Hf2Ni2Sn [P4/mbm] by r2SCAN => intensity reflection coefficient at 450 nm 51 %, intensity reflection coefficient at 550 nm 53 %, intensity reflection coefficient at 633 nm 55 %, intensity reflection coefficient at 650 nm 55 %
InPdBa [P2_13] by r2SCAN => mean net atomic charge of Ba from Bader analysis 1.25 e, mean net atomic charge of Pd from Bader analysis -1.16 e, mean net atomic charge of In from Bader analysis -0.10 e
SnZnAg4 [P4/mmm], tin-119 Mössbauer spectra by r2SCAN => δ(Sn) relative to CaSnO3 or SnO2 2.52 mm/s, Sn Mössbauer ΔEQ -0.05 mm/s
IrRh2Zr3 [Cmmm] by r2SCAN => zirconium 4d density of states at the Fermi energy per eV per zirconium atom 0.85, rhodium 4d density of states at the Fermi energy per eV per rhodium atom 0.75, iridium 5d density of states at the Fermi energy per eV per iridium atom 0.59
C14H15N5O [P-1] by r2SCAN+rVV10 => 2p orbital population per N atom (occupied states) 3.3, centroid of the occupied N 2p PDOS (E_VBM = 0) -5.34 eV
Sn2PdSc6 [P-62m] by r2SCAN => dip position in the reflection spectrum 620 nm, reflectance at the dip 38 %
In3Rh2Mg4 [C2/m] by r2SCAN => 4d orbital population per Rh atom (occupied states) 8.7, mean energy of the filled rhodium 4d states measured from the Fermi level -2.14 eV, 5s orbital population per In atom (occupied states) 1.4, mean energy of the filled indium 5s states measured from the Fermi level -5.85 eV, 5p orbital population per In atom (occupied states) 2.7, mean energy of the filled indium 5p states measured from the Fermi level -2.75 eV
Ca2SrGe4 [Immm] by r2SCAN => mean net atomic charge of Sr from Bader analysis 1.37 e, mean net atomic charge of Ca from Bader analysis 1.35 e, mean net atomic charge of Ge from Bader analysis -1.02 e
AuCoZr2 [P4/mmm] by r2SCAN => computed band-gap energy (incl. SOC) 0.00 eV
CeP5O14 [Pmna] by r2SCAN+U => total magnetic moment per atom 0.05 μ_B/atom
YCo2CmO6 [Pmc2_1] by r2SCAN+U => mh* (∥ b) 4.0 m_e, mh* along c 14 m_e, hole eff. mass (a direction) 26 m_e
CeSr3S7 [Imm2] by r2SCAN+rVV10 => volume 25.0 Å³/atom
InNa2RbF6 [R3] by HSE06 => computed E_gap 7.30 eV
IrY4Se2S [Imma] by r2SCAN => imaginary part of the interband dielectric function at 3 eV 7.4, imaginary part of the interband dielectric function at 5 eV 8.9
MgY6S8 [Fm-3m] by r2SCAN => volume-normalised absorption cross-section of a small spherical particle in water over 400–700 nm 23 μm²/μm³, volume-normalised absorption cross-section of a small spherical particle in water over 700–1350 nm 27 μm²/μm³
Zn2Mg7Ca3 [R-3m] by r2SCAN => bulk modulus 36 GPa